[DLPNO-CCSD(T)/CBS//B3LYP-D4 plus ωB97M-V/SMD solvation] breaking of the Si–C bond in Si(OH)3-CH2SiH3 (model cluster for SiC or SiCO) by aqueous HF, 2 additional explicit water molecules, 1 M etchant, associative pathway, not the lowest path found (remark: this method missed its lab check): Gibbs free energy barrier at 25 °C (largest rise from the reactants or any preceding minimum) = 177.6 kJ/mol
[a collision-limit estimate on ωB97M(2)//PBE0-D3(BJ)] the gas-phase reaction [V(OiPr)4]2 → 2 V(OiPr)4 (remark: not checked against measurements; a ground state's spin is unsure): common logarithm of an upper bound on the high-pressure-limit rate constant in s⁻¹ at 200 °C = 11.0, common logarithm of an upper bound on the high-pressure-limit rate constant in s⁻¹ at 300 °C = 12.9
[HSE] O-deficient site (V_O) with added H close to the a-HfO2/a-InGaZn4O7 interface, 0.9 Å from interface 2 on the amorphous InGaZn4O7 side (remark: one site in one model; the passivant doesn't stay bonded at the defect; this method missed its lab check): isotropic 115In hyperfine parameter at the most spin-polarized atom in charge state +2 = 4550.5 MHz
[r²SCAN-D4//ωB97X-D3(BJ)] gaseous CrF2, name: chromium difluoride (remark: not checked against measurements): ionisation energy (vertical) = 9.91 eV, AIE = 9.64 eV, EA (vertical) = 1.14 eV, EA_ad = 1.60 eV
[scalar-relativistic r²SCAN] isolated neutral Ti–Pb atom pair, lowest-energy electronic solution found: E(HOMO) at a distance of 0.7 Å = -3.49 eV, E(HOMO) at a distance of 0.8 Å = -3.57 eV, E(HOMO) at a distance of 0.9 Å = -3.77 eV, E(HOMO) at a distance of 1 Å = -3.49 eV, E(HOMO) at a distance of 1.1 Å = -4.35 eV, E(HOMO) at a distance of 1.2 Å = -4.11 eV
[DD-RSH-CAM] gallium mononitride, P interstitial (P_i) (remark: a lower state may be missing; the guest may have taken a host atom's site; an unsure finite-size correction; this method missed its lab check): transition level ε(5+/3+) measured from the VBM = 1.51 eV, transition level ε(5+/3+) measured down from the CBM = 2.12 eV
[ωB97M-V//ωB97X-D3(BJ)] gas-phase negative ion formation via e⁻ + CoO2 → CoO⁻ + O (remark: not checked against measurements; a ground state's spin is unsure; spin-contaminated): thermochemical threshold at 0 K = 1.81 eV
[r²SCAN+rVV10] bare Ru(0001) surface, reaction HfCp(NMe2)3 → C11H22HfN3* + H* (by C-H scission; HfCp(NMe2)3 = (cyclopentadienyl)tris(dimethylamido)hafnium) at a full inhibitor layer of hexafluoroacetylacetone (enol) (bound by Hhfac → C5HO2F6* + ½ H2; 2.5 per nm²), A = 1.57 nm² per cell (remark: an unconfirmed saddle; the inhibitors move aside, over an unknown barrier): d(C–H) of the reacting pair at the TS = 1.59 Å, d(H–Ru) of the reacting pair at the TS = 1.80 Å, d(C–Ru) of the reacting pair at the TS = 3.27 Å
[r²SCAN-D4/SMD//B3LYP-D4] aqueous cleavage of the B-N bond of B(OH)2-NHB(NH2)2 (a cluster model of boron nitride) by H3PO4, associative attack at 1 molar etchant, with 3 more water molecules included explicitly (remark: this method missed its lab check): ΔG of the reactant complex vs. separated reactants (25 °C) = -4.5 kJ/mol, first transition-state free energy referenced to the reactants at infinite separation (boron–oxygen bond formation, 25 °C) = 32.5 kJ/mol, ΔG of the first intermediate (adduct) vs. separated reactants at 25 °C = 16.3 kJ/mol, Gibbs free energy of the second transition state (H transfer) relative to the separated reactants at 25 °C = 17.7 kJ/mol, ΔG of the second intermediate vs. separated reactants (adduct, 25 °C) = -7.5 kJ/mol, free energy at 25 °C of the third activated complex (cleavage of the B-N bond) with the separated reactants taken as zero = 13.5 kJ/mol
[r²SCAN-D4//ωB97X-D3(BJ)] gas-phase dissociation SnF4(OMe2) → SnF3(OMe2) + F (remark: not checked against measurements): D_0 = 4.71 eV
[GGA-PBEsol] Co [Fm-3m], free-standing 0.48 nm diameter [100] nanowire, 6 atoms per repeat: N(EF) = 1.18 states/(eV atom)
[GGA-PBEsol] aluminium nitride, Mn replacing Al (Mn_Al), charge state 0, 4 unpaired spins: nearest-neighbor Mn–N distance = 1.91 Å, manganese–nitrogen separation for the 2nd through 4th closest neighboring nitrogen atoms = 1.96 Å
[HISS] ordinary oxygen site in the vicinity of the interface of amorphous HfO2 on amorphous In2O3, 1.0 Å into the amorphous HfO2 from interface 1, total charge +1, reaction: O-H → H on another O, sought towards the channel's middle (remark: one path at one site in one model; not checked against measurements): ETS − EFS = 0.69 eV
[a collision-limit estimate on ωB97M(2)//PBE0-D3(BJ)] the gas-phase reaction HfCl4(PH3) → HfCl4 + PH3 (remark: not checked against measurements): common logarithm of an upper bound on the high-pressure-limit rate constant in s⁻¹ at 200 °C = 12.3
[r²SCAN-D4//ωB97X-D3(BJ)] gaseous BHBr2, name: dibromoborane (remark: this method's mean absolute error is over its lab check's limit): ionisation energy (vertical) = 10.49 eV
[r²SCAN+rVV10] F-terminated Si0.5Ge0.5(100)-(2×1) surface with one F per dimer atom, etch step (*Si)GeF3 + HF(g) → *SiH + GeF4(g) (HF breaking the last Ge-Si back bond; once the site has reacted with 2 F2), 1.22 nm² cell, Ge site starting with 1.70, 1.74 and 1.75 Å bonds to F and one 2.38 Å bond to Si (remark: one random arrangement of the alloy): ZPVE correction to the activation barrier from the adsorbed state = -0.15 eV, ZPE correction to ETS (referenced to separated reactants) = -0.08 eV, ΔZPE of adsorption before reaction = 0.07 eV, ΔZPE of reaction (separated reactants → separated products) = 0.00 eV
[r²SCAN] amorphous indium zinc oxide with an atomic In:Zn ratio of 1:2, In atom (bonded to 5 O; to 6 O without the defect; 3.66 Å from the defect) at an O vacancy holding two H (charge +2; as one H on metal and a hydroxyl; the missing O was bonded to 2 In and 2 Zn; nearest metals Zn at 1.9 Å, In at 2.0 Å, In at 2.3 Å, Zn at 3.0 Å and Zn at 3.5 Å) (remark: such values missed their lab check, which had only other elements; a learned potential made the glass): quadrupole coupling constant C_Q of ¹¹⁵In = 355 MHz, EFG tensor asymmetry = 0.64
[r²SCAN] interstitial H at the (114)[1-10] symmetric tilt grain boundary in C11b WSi2, one solute atom per 0.82 nm² (remark: not checked against measurements): free-surface minus interface segregation energy per solute atom (Rice-Wang, negative = embrittling), with the most stable site on either fracture surface = -0.97 eV, W_sep(segregated) − W_sep(clean), solute at the lowest-energy site on either fracture surface = -0.19 J m-2, segregation energy at the free surface for the solute in its preferred site on either fracture surface, zero at an interstitial site in bulk WSi2 (negative = segregates) = -2.01 eV
[LAK on r²SCAN geometries] amorphous InGaZnO4, O atom (bonded to 3 In; 1.93 Å from the defect) at interstitial H (charge -1; as a hydroxyl; nearest metals Ga at 2.3 Å, In at 2.8 Å, In at 2.9 Å, In at 3.2 Å and In at 3.3 Å) (remark: such values missed their lab check; a learned potential made the glass; it may ionize in a larger cell; metals trap two of the electrons, and in HSE06 such forms are almost never as stable as charge +1): C_Q(¹⁷O) = 3.66 MHz
[r²SCAN+rVV10] a free-standing (011) film of 8 cation layers cut from polar orthorhombic (Pca21) Hf0.5Zr0.5O2, polar axis c, Hf and Zr in alternate planes, at -1.5% biaxial strain, bare, faces named by its polarization as cut (remark: this method missed its lab check; the film left that phase as it relaxed, and what it became depends on the search): relaxation of the metal-layer spacing d_1,2 compared with the bulk crystal (first layer on the positive side of the polarization) = -34.5 %, relaxation of the metal-layer spacing d_2,3 compared with the bulk crystal (first layer on the positive side of the polarization) = 37.4 %, relaxation of the metal-layer spacing d_3,4 compared with the bulk crystal (first layer on the positive side of the polarization) = -26.5 %, relaxation of the metal-layer spacing d_4,5 compared with the bulk crystal (first layer on the positive side of the polarization) = 32.0 %, relaxation of the metal-layer spacing d_5,6 compared with the bulk crystal (first layer on the positive side of the polarization) = -26.5 %, relaxation of the metal-layer spacing d_6,7 compared with the bulk crystal (first layer on the positive side of the polarization) = 37.3 %
[ωB97M(2)//PBE0-D3(BJ)] the gas-phase reaction BaCp2 + H2O → BaCp(OH) + CpH (remark: not checked against measurements): reaction enthalpy at 298 K = 69.5 kJ/mol
[B2GP-PLYP-D3(BJ)//ωB97X-D3(BJ)] the gas-phase dissociative ionization e⁻ + HfF4(NHMe2) → HfF3(NHMe2) + F⁺ + 2 e⁻ (remark: not checked against measurements): thermochemical threshold at 0 K = 24.42 eV
[HSE] monoclinic zirconium(IV) oxide, Au_i diffusion, path: the lowest for long-range travel within one plane, charge +3 (remark: a rival form or path lies close; not checked against measurements): migration volume ΔVm = ∂Em/∂P = 17.6 Å^3, strain derivative of the migration barrier for biaxial strain in the (001) plane (tensile positive) = 140 meV/%, strain coefficient of the migration energy under uniaxial tension along [100] = -29 meV/%
[rev-vdW-DF2] CCHCHCCCO adsorbed on Mo(111): net atoms-in-molecules (AIM) charge of the adsorbate = -3.05 e, ΔΦ_ads at an area of 1.2 nm² per adsorbate = 0.13 eV, maximum harmonic vibrational wavenumber of the adsorbate = 2990 1/cm